Relaxed structures from a DFT study of Co(CH3C(O)CC(CH3)O) adsorbed on Co/Si-terminated CoSi2(110)

They can include metastable forms and reference structures, such as a clean host or a free molecule. Learned potentials proposed many of the starting structures, and made any amorphous part.

A slab (C5Co31H6O2Si60), relaxed in rev-vdW-DF2 with the first 54 atoms held:
104
Lattice="11.3475 0 0 -3.7825 10.6985 0 0 0 25" pbc="T T F"
Co 0 0 6
Si 6.935 0.446 6
Si 9.456 1.337 6
Co 5.043 1.783 6
Si 0.63 2.229 6
Si 3.152 3.12 6
Co -1.261 3.566 6
Si 5.674 4.012 6
Si 8.195 4.904 6
Co 3.783 5.349 6
Si -0.63 5.795 6
Si 1.891 6.687 6
Co -2.522 7.132 6
Si 4.413 7.578 6
Si 6.935 8.47 6
Co 2.522 8.915 6
Si -1.891 9.361 6
Si 0.63 10.253 6
Si 1.261 0.446 7.891
Co 8.195 0.892 7.891
Si 3.783 1.337 7.891
Si 6.304 2.229 7.891
Co 1.891 2.675 7.891
Si 8.826 3.12 7.891
Si 0 4.012 7.891
Co 6.935 4.458 7.891
Si 2.522 4.904 7.891
Si 5.043 5.795 7.891
Co 0.63 6.241 7.891
Si 7.565 6.687 7.891
Si -1.261 7.578 7.891
Co 5.674 8.024 7.891
Si 1.261 8.47 7.891
Si 3.782 9.361 7.891
Co -0.63 9.807 7.891
Si 6.304 10.253 7.891
Co 0 0 9.783
Si 6.935 0.446 9.783
Si 9.456 1.337 9.783
Co 5.043 1.783 9.783
Si 0.63 2.229 9.783
Si 3.152 3.12 9.783
Co -1.261 3.566 9.783
Si 5.674 4.012 9.783
Si 8.195 4.904 9.783
Co 3.783 5.349 9.783
Si -0.63 5.795 9.783
Si 1.891 6.687 9.783
Co -2.522 7.132 9.783
Si 4.413 7.578 9.783
Si 6.935 8.47 9.783
Co 2.522 8.915 9.783
Si -1.891 9.361 9.783
Si 0.63 10.253 9.783
Co 1.874 2.668 11.595
Co 6.949 4.442 11.632
Si 2.493 4.888 11.649
Co 0.633 6.261 11.621
Si 3.733 9.359 11.633
Co -0.652 9.832 11.612
Si 1.235 0.455 11.726
Co 8.219 0.842 11.701
Si 3.785 1.354 11.701
Si 6.304 2.207 11.703
Si 8.84 3.118 11.694
Si -0.016 4.026 11.692
Si 5.039 5.781 11.704
Si 7.58 6.67 11.695
Si -1.267 7.591 11.687
Si 1.236 8.484 11.687
Si 6.392 10.277 11.679
Co 5.673 8.033 11.822
Si 0.674 2.324 13.545
Si 5.716 4.004 13.516
Co 3.711 5.183 13.48
Si -0.581 5.828 13.543
Co 2.507 8.937 13.514
Co 0.017 0.074 13.631
Si 6.85 0.459 13.612
Si 9.439 1.45 13.566
Co 5.014 1.814 13.584
Si 3.024 3.008 13.604
Co -1.264 3.609 13.58
Si 8.182 4.929 13.552
Si 1.86 6.649 13.574
Co -2.497 7.149 13.565
Si 4.246 7.492 13.568
Si 7.045 8.519 13.601
Si -1.807 9.384 13.559
Co 5.067 9.874 13.619
Si 0.576 10.252 13.563
O 4.792 7.042 15.188
C 5.925 9.091 15.321
O 11.265 0.141 15.621
C 5.571 7.851 15.873
C 6.601 10.092 16.126
H 6.657 6.293 16.788
C 6.139 7.217 17.1
C 6.202 10.39 17.547
H 9.592 0.72 17.571
H 6.852 7.859 17.626
H 5.328 6.915 17.78
H 5.432 9.713 17.932
H 7.089 10.372 18.196

A slab (C5Co31H6O2Si60), relaxed in rev-vdW-DF2 with the first 54 atoms held:
104
Lattice="11.3475 0 0 -3.7825 10.6985 0 0 0 25" pbc="T T F"
Co 0 0 6
Si 6.935 0.446 6
Si 9.456 1.337 6
Co 5.043 1.783 6
Si 0.63 2.229 6
Si 3.152 3.12 6
Co -1.261 3.566 6
Si 5.674 4.012 6
Si 8.195 4.904 6
Co 3.783 5.349 6
Si -0.63 5.795 6
Si 1.891 6.687 6
Co -2.522 7.132 6
Si 4.413 7.578 6
Si 6.935 8.47 6
Co 2.522 8.915 6
Si -1.891 9.361 6
Si 0.63 10.253 6
Si 1.261 0.446 7.891
Co 8.195 0.892 7.891
Si 3.783 1.337 7.891
Si 6.304 2.229 7.891
Co 1.891 2.675 7.891
Si 8.826 3.12 7.891
Si 0 4.012 7.891
Co 6.935 4.458 7.891
Si 2.522 4.904 7.891
Si 5.043 5.795 7.891
Co 0.63 6.241 7.891
Si 7.565 6.687 7.891
Si -1.261 7.578 7.891
Co 5.674 8.024 7.891
Si 1.261 8.47 7.891
Si 3.782 9.361 7.891
Co -0.63 9.807 7.891
Si 6.304 10.253 7.891
Co 0 0 9.783
Si 6.935 0.446 9.783
Si 9.456 1.337 9.783
Co 5.043 1.783 9.783
Si 0.63 2.229 9.783
Si 3.152 3.12 9.783
Co -1.261 3.566 9.783
Si 5.674 4.012 9.783
Si 8.195 4.904 9.783
Co 3.783 5.349 9.783
Si -0.63 5.795 9.783
Si 1.891 6.687 9.783
Co -2.522 7.132 9.783
Si 4.413 7.578 9.783
Si 6.935 8.47 9.783
Co 2.522 8.915 9.783
Si -1.891 9.361 9.783
Si 0.63 10.253 9.783
Co 1.923 2.661 11.626
Si 8.837 3.121 11.613
Si 2.47 4.894 11.633
Co 0.595 6.233 11.607
Co 5.713 8.045 11.603
Si 1.206 8.451 11.626
Co -0.616 9.833 11.622
Si 1.266 0.443 11.709
Si 6.253 2.201 11.657
Si 0.008 3.982 11.688
Si 5.019 5.847 11.684
Si 7.569 6.684 11.695
Si -1.291 7.602 11.708
Si 3.791 9.303 11.683
Si 6.327 10.259 11.699
Co 8.129 0.859 11.774
Si 3.82 1.344 11.752
Co 6.885 4.434 11.771
Si 9.564 1.333 13.482
Co 10.078 3.531 13.511
Co 3.533 5.588 13.473
Si -0.703 5.772 13.529
Co 2.473 8.54 13.462
Co 0.04 0.002 13.586
Si 6.791 0.105 13.578
Co 5.154 1.818 13.634
Si 0.708 2.259 13.571
Co 7.592 2.685 13.61
Si 3.111 3.187 13.577
Si 5.422 4.158 13.55
Si 8.242 4.943 13.6
Co 8.787 7.17 13.566
Si 4.572 7.64 13.557
Si 6.9 8.489 13.571
Si -1.796 9.391 13.578
Si 0.625 10.153 13.597
Si 1.487 6.52 13.796
O 7.459 0.203 15.167
C 6.386 2.352 15.201
O 5.576 4.553 15.289
C 7.451 1.511 15.582
C 5.893 3.444 15.935
H 9.391 1.345 16.496
C 8.4 1.769 16.715
H 8.506 2.841 16.917
C 5.617 3.456 17.397
H 8.024 1.261 17.62
H 4.553 3.688 17.564
H 5.857 2.497 17.867
H 6.196 4.263 17.876

A slab (C5Co31H6O2Si60), relaxed in rev-vdW-DF2 with the first 54 atoms held:
104
Lattice="11.3475 0 0 -3.7825 10.6985 0 0 0 25" pbc="T T F"
Co 0 0 6
Si 6.935 0.446 6
Si 9.456 1.337 6
Co 5.043 1.783 6
Si 0.63 2.229 6
Si 3.152 3.12 6
Co -1.261 3.566 6
Si 5.674 4.012 6
Si 8.195 4.904 6
Co 3.783 5.349 6
Si -0.63 5.795 6
Si 1.891 6.687 6
Co -2.522 7.132 6
Si 4.413 7.578 6
Si 6.935 8.47 6
Co 2.522 8.915 6
Si -1.891 9.361 6
Si 0.63 10.253 6
Si 1.261 0.446 7.891
Co 8.195 0.892 7.891
Si 3.783 1.337 7.891
Si 6.304 2.229 7.891
Co 1.891 2.675 7.891
Si 8.826 3.12 7.891
Si 0 4.012 7.891
Co 6.935 4.458 7.891
Si 2.522 4.904 7.891
Si 5.043 5.795 7.891
Co 0.63 6.241 7.891
Si 7.565 6.687 7.891
Si -1.261 7.578 7.891
Co 5.674 8.024 7.891
Si 1.261 8.47 7.891
Si 3.782 9.361 7.891
Co -0.63 9.807 7.891
Si 6.304 10.253 7.891
Co 0 0 9.783
Si 6.935 0.446 9.783
Si 9.456 1.337 9.783
Co 5.043 1.783 9.783
Si 0.63 2.229 9.783
Si 3.152 3.12 9.783
Co -1.261 3.566 9.783
Si 5.674 4.012 9.783
Si 8.195 4.904 9.783
Co 3.783 5.349 9.783
Si -0.63 5.795 9.783
Si 1.891 6.687 9.783
Co -2.522 7.132 9.783
Si 4.413 7.578 9.783
Si 6.935 8.47 9.783
Co 2.522 8.915 9.783
Si -1.891 9.361 9.783
Si 0.63 10.253 9.783
Si 1.206 0.433 11.627
Co 8.195 0.892 11.611
Si 3.837 1.35 11.627
Co 6.92 4.446 11.617
Co 5.688 8.036 11.617
Si 6.311 2.229 11.694
Si 8.827 3.125 11.7
Si -0.006 4.014 11.694
Si 2.533 4.91 11.697
Si 5.053 5.807 11.669
Co 0.631 6.241 11.652
Si 7.555 6.675 11.669
Si -1.272 7.572 11.697
Si 1.266 8.469 11.694
Si 3.78 9.357 11.7
Si 6.295 10.253 11.692
Co 1.927 2.674 11.754
Co -0.666 9.809 11.754
Co -0.006 0.017 13.518
Co 5.047 1.767 13.52
Si 0.505 2.223 13.486
Co 3.821 5.409 13.507
Si -0.659 5.78 13.514
Si 1.92 6.702 13.514
Co 8.788 7.074 13.507
Si 0.752 10.259 13.491
Si 6.995 0.477 13.563
Co 2.52 0.891 13.562
Si 9.393 1.306 13.563
Co 10.053 3.568 13.581
Si 5.699 4.017 13.578
Si 8.109 4.854 13.57
Si 4.499 7.629 13.57
Si 6.908 8.466 13.577
Co 2.554 8.914 13.581
Si 3.211 3.176 13.781
Si -1.952 9.306 13.783
C 2.509 0.896 15.52
O 2.711 3.246 15.505
O -1.468 9.244 15.512
C 2.482 2.134 16.178
C -1.259 10.36 16.184
C 2.098 2.412 17.6
H 1.466 3.311 17.615
C -0.915 10.091 17.618
H -0.286 9.19 17.658
H 3.395 0.223 18.096
H 1.56 1.584 18.069
H 2.998 2.644 18.195
H -1.832 9.867 18.189
